r2SCAN+U gives Ca2 Fe1 O6 W1 (P-1) a mean atoms-in-molecules (AIM) basin volume for Ca of 11.8 Å³, a mean atoms-in-molecules (AIM) basin volume for Fe of 9.2 Å³, a mean atoms-in-molecules (AIM) basin volume for W of 8.4 Å³ and a mean atoms-in-molecules (AIM) basin volume for O of 13.0 Å³. r2SCAN meta-GGA predicts that Ag2 Cd4 Na1 (I4/mmm) has a mean atoms-in-molecules (AIM) basin volume for Na of 9.8 Å³, a mean atoms-in-molecules (AIM) basin volume for Ag of 21.0 Å³ and a mean atoms-in-molecules (AIM) basin volume for Cd of 24.1 Å³. r2SCAN+rVV10 predicts that C6H24F6N2O2Sn (C2/m) has a mean atoms-in-molecules (AIM) basin volume for N of 9.1 Å³, a mean atoms-in-molecules (AIM) basin volume for H of 4.9 Å³, a mean atoms-in-molecules (AIM) basin volume for Sn of 9.2 Å³, a mean atoms-in-molecules (AIM) basin volume for C of 9.7 Å³, a mean atoms-in-molecules (AIM) basin volume for O of 21.0 Å³ and a mean atoms-in-molecules (AIM) basin volume for F of 16.2 Å³. r2SCAN+rVV10 predicts that Ba3 P1 (R-3m) has a mean atoms-in-molecules (AIM) basin volume for Ba of 57.2 Å³ and a mean atoms-in-molecules (AIM) basin volume for P of 44.0 Å³. r2SCAN+rVV10 gives C6H4BrClO (P21/c) a mean atoms-in-molecules (AIM) basin volume for C of 10.3 Å³, a mean atoms-in-molecules (AIM) basin volume for H of 5.3 Å³, a mean atoms-in-molecules (AIM) basin volume for O of 15.2 Å³, a mean atoms-in-molecules (AIM) basin volume for Br of 34.6 Å³ and a mean atoms-in-molecules (AIM) basin volume for Cl of 30.7 Å³. r2SCAN meta-GGA gives Ge1 Pt1 Ta1 (Pnma) a mean atoms-in-molecules (AIM) basin volume for Ta of 14.7 Å³, a mean atoms-in-molecules (AIM) basin volume for Pt of 19.3 Å³ and a mean atoms-in-molecules (AIM) basin volume for Ge of 13.8 Å³. r2SCAN meta-GGA gives Cd2(PO4)(OH) (P-1) a mean atoms-in-molecules (AIM) basin volume for Cd of 16.2 Å³, a mean atoms-in-molecules (AIM) basin volume for H of 2.4 Å³, a mean atoms-in-molecules (AIM) basin volume for P of 2.8 Å³ and a mean atoms-in-molecules (AIM) basin volume for O of 15.5 Å³. r2SCAN+U gives Dy5 Mo2 O12 (C2) a mean atoms-in-molecules (AIM) basin volume for Dy of 13.6 Å³, a mean atoms-in-molecules (AIM) basin volume for Mo of 9.5 Å³ and a mean atoms-in-molecules (AIM) basin volume for O of 13.6 Å³. r2SCAN meta-GGA gives La3 Ni1 Sr1 (Pm-3m) a mean atoms-in-molecules (AIM) basin volume for Sr of 29.9 Å³, a mean atoms-in-molecules (AIM) basin volume for La of 41.9 Å³ and a mean atoms-in-molecules (AIM) basin volume for Ni of 31.4 Å³. r2SCAN meta-GGA predicts that As1 Au1 Pd6 (C2/m) has a mean atoms-in-molecules (AIM) basin volume for Pd of 15.3 Å³, a mean atoms-in-molecules (AIM) basin volume for Au of 18.0 Å³ and a mean atoms-in-molecules (AIM) basin volume for As of 13.7 Å³. r2SCAN meta-GGA gives Ga2 Pt1 Zr2 (P4/mbm) a mean atoms-in-molecules (AIM) basin volume for Zr of 15.1 Å³, a mean atoms-in-molecules (AIM) basin volume for Pt of 25.4 Å³ and a mean atoms-in-molecules (AIM) basin volume for Ga of 16.7 Å³. r2SCAN meta-GGA gives Au2 In4 Yb1 (P21/m) a mean atoms-in-molecules (AIM) basin volume for Yb of 17.8 Å³, a mean atoms-in-molecules (AIM) basin volume for Au of 26.4 Å³ and a mean atoms-in-molecules (AIM) basin volume for In of 22.4 Å³.